First-principles data

H2 adsorbed on Mo(321) precovered with 10.8 F per nm², 1.11 nm² cell; optB88-vdW//rev-vdW-DF2 (remark: a rough estimate, and no saddle); adlayer penetration energy, referenced to the gas-phase molecule: 0.48 eV
Ti(CH$_3$)Cl$_3$ adsorbed on the N(CH$_3$)$_2$-precovered, Si-terminated C54-TiSi$_2$(111) surface (3.7 N(CH$_3$)$_2$/nm²), 1.36 nm² cell; RPBE//rev-vdW-DF2 (remark: a rough estimate, and no saddle); adlayer penetration energy, referenced to the gas-phase molecule: 1.89 eV